Simulation summary

1. CoSbSe in Pbca, #61: r²SCAN+rVV10 shear modulus 84 GPa, Young's modulus (Y) 203 GPa
2. N₂OC₂F₃₃P₅ in R3m, #160: r²SCAN+rVV10 shear modulus 5 GPa, Young's modulus (Y) 14 GPa